First-principles data

| crystal | symmetry | functional | modulus of rigidity [GPa] | Young's modulus [GPa] |
|---|---|---|---|---|
| BaSr2La9Cu6N12 | Amm2, no. 38 | r²SCAN | 53 | 135 |
| TaNbO4 | P21, no. 4 | r²SCAN | 102 | 267 |
| Sr9Bi2Te6 | P-3m1 | r²SCAN+rVV10 | 19 | 47 |
| KVN2 | C2/c, no. 15 | r²SCAN | 17 | 44 |
| LiRhPd3Zn3 | R-3m | r²SCAN | 65 | 172 |
| GdTi4C2O4 | P2/m, no. 10 | r²SCAN | 116 | 288 |
| Pb2ZnSi2O7 | Fddd | r²SCAN | 31 | 81 |
| Sc4Hf3ZrFe16 | Cmm2, no. 35 | r²SCAN | 84 | 209 |
| BaAuC8 | C2/m, no. 12 | r²SCAN+rVV10 | 74 | 184 |
| GeWO4 | C2/m, no. 12 | r²SCAN+rVV10 | 139 | 359 |
| FeCo3B2 | Fmm2, no. 42 | r²SCAN | 131 | 339 |
| Na5Ta12N20 | C2/m, no. 12 | r²SCAN | 113 | 279 |